r²SCAN run on MnGe2 [I4/mcm, tetragonal] finished: highest spin moment in any atom-centred sphere = 2.69 μB
r²SCAN run on BaLa3Au4 [Pm, monoclinic] finished: DOS at E_F = 0.91 per eV per atom
r²SCAN+rVV10 run on K3YAc2S6 [C2/m, monoclinic] finished: DOS effective mass m_d* of the conduction band = 1.2 m₀, conduction band effective density of states N_c at 300 K = 3.2e+19 cm^-3, energy distance from the lowest conduction band to the next = 0.33 eV, effective mass (holes) = 2.0 m₀, effective hole mass for density of states calculations = 3.1 m₀, N_v at 300 K = 1.4e+20 cm^-3
r²SCAN+rVV10 run on Ba2AlNpTe5 [Cmc21, orthorhombic] finished: minimum Al–Te interatomic distance = 2.57 Å, minimum Np–Te interatomic distance = 3.07 Å, minimum Ba–Te interatomic distance = 3.43 Å
r²SCAN run on Ba3MgRuIrO9 [P-3m1, trigonal] finished: T_CW = -215 K
r²SCAN+rVV10 shifted to the HSE06 gap run on C4H8Cl4N3O2P3 [Cc] finished: n(589 nm) nearly ⊥ bc = 1.68, real part of the refractive index for E ∥ b at 589 nm = 1.69, index of refraction at 589 nm for light polarized 7° from the c-axis = 1.70
HSE06 run on Ba2CuCr2F14 [C2/c, monoclinic] finished: computed minimum vertical gap between the valence and conduction bands = 2.12 eV
r²SCAN run on Ca2Ir2Sn [Immm, orthorhombic] finished: avg. Bader charge (Ca) = 1.38 e, avg. Bader charge (Ir) = -1.42 e, avg. Bader charge (Sn) = 0.09 e